First-principles data

| Formula | Symmetry | Case | Functional | Remark | Result |
|---|---|---|---|---|---|
| CsIBr₂ | R3̄m, #166 | - | PET-OMAD-S+D3(BJ) (machine-learned potential) | - | compression modulus 15 GPa |
| Na₃VS₂Se₂ | Fmm2, #42 | - | OFR2 | - | hole conductivity effective mass (directional harmonic mean) 0.618 mₑ |
| NaAgTe | F4̄3m, #216 | - | SevenNet-0 (machine-learned potential) | without LO-TO splitting | highest Γ-point phonon frequency 151 1/cm |
| BeHg3S4 | P-43m | - | r2SCAN+SOC | - | theoretical bandgap 0.73 eV |
| Na₂CuAs | Cmcm, #63 | under uniaxial strain of -1% in the [001] direction | HSE06 | - | theoretical bandgap 1.31 eV |
| LaAuGa₂ | R3̄m, #166 | (0001) biaxial strain, ε = +1.5% | PET-MAD-S 1.6 (machine-learned potential) | without LO-TO splitting | highest Γ-point phonon frequency 161 1/cm |
| Rb₃Sc₂AlSb₃H₃ | R3, #146 | - | PET-OMat-S (machine-learned potential) | - | polycrystalline transverse sound velocity 1.467 km/s; Debye temperature (elastic) 156.6 K |
| TaMoSe₂Te₂ | P3m1, #156 | (0001) biaxial strain, ε = -1.6% | r2SCAN+rVV10 | - | a-axis length 3.440 Å; c 13.68 Å; mass per unit volume 8.177 g/cm^3; nearest-neighbor distance averaged over all atoms 2.618 Å; d_min(Mo–first shell) 2.546 Å; longest Mo–neighbour distance in the first coordination sphere 2.713 Å |
| Ti₂InC MAX phase | - | under uniaxial strain of -1.5% in the [0001] direction | PBEsol | - | density of states within about 0.2 eV of the Fermi energy 0.305 states/eV per atom; strain energy 2.629 meV atom⁻¹; stress along the uniaxial loading direction (positive for tension) -3.801 GPa |
| Be₂C₃ | Pnnm, #58 | under uniaxial strain of +2.4% in the [010] direction | PBEsol | - | static dielectric constant 13.6 |
| Co3PtN | Pm-3m | - | PBEsol | - | C44 100.3 GPa; largest single-site spin moment (m_max) 1.484 μB; Hill-averaged Poisson ratio 0.309; longitudinal acoustic velocity (polycrystalline average) 5.885 km/s; polycrystalline transverse sound velocity 3.093 km/s; Debye temperature (elastic) 469.7 K |
| Ga₂AlN₃ | I4̄m2, #119 | under uniaxial strain of -1.6% in the [110] direction | r2SCAN | - | V/N 11.0 A^3/atom |
| NiGa2O4 | P-3m1 | - | r2SCAN+rVV10 | - | V/N 10.8 A^3/atom |
| Cd2Hg2ZnS5 | R3m | -0.75% biaxial strain in the (0001) plane | Stillinger-Weber (force field) | - | V/N 23.6 A^3/atom |
| ordered MoSSe₀.₅Te₀.₅ | P3m1, #156 | - | r2SCAN+rVV10 | - | mass per unit volume 6.285 g/cm^3; nearest-neighbor distance averaged over all atoms 2.490 Å; a-axis length 3.302 Å; c 12.95 Å; average nearest-neighbor distance at the 6-coordinate Mo site 2.533 Å |
| Hf₈Ir₂AgAu | I4/mmm, #139 | - | r2SCAN | - | V/N 19.6 A^3/atom |